Computed values

PbTi2O5 in Pmmn was studied in r²SCAN+U, where its total magnetic moment per atom equals 0.00 μB per atom.
tetragonal BaPd₂Sb₂ in I4/mmm, tetragonal was studied in r²SCAN, where its total magnetic moment per atom equals 0.00 μB per atom.
alpha-titanium aluminum carbide 312 was studied in DFT-LDA, where its total magnetic moment per atom equals 0.00 μB per atom.
orthorhombic AcPtAl in Pnma, orthorhombic was studied in r²SCAN, where its total magnetic moment per atom equals 0.00 μB per atom.
orthorhombic Ru₅Rh₇ in Amm2, orthorhombic was studied in r²SCAN+rVV10, where its total magnetic moment per atom equals 0.00 μB per atom.
Within HSE, La8Ga7VO24 in P-1 is found to have a total magnetic moment per atom of 0.05 μB per atom.
NaNi5As3 in Cmcm was studied in r²SCAN, where its total magnetic moment per atom equals 0.00 μB per atom.
rhombohedral NiSb₁₅Si₁₆Te₄₈ in R3, rhombohedral was studied in r²SCAN+rVV10 (remark: the magnetic order is undecided), where its total magnetic moment per atom equals 0.03 μB per atom.